Computed values

Task: estimate the DD-PBE0 on HSE06 geometries result for Fe on Y's site in cubic Y2O3 (Ia-3) (charge +1, spin 2, on the Y site with 6 O at a mean 2.28 Å, about Ci symmetry, nucleus: Y with 6 O at 2.23 to 2.33 Å, 4.01 Å from the atom with the most spin, mean of 2 alike) (remark: hardly checked against measurements for such a metal; the isotropic part lacks core polarization).
Answer: ⁸⁹Y isotropic hyperfine coupling constant -0.44 MHz and ⁸⁹Y uniaxial hyperfine constant (A∥ − a_iso)/2 -0.12 MHz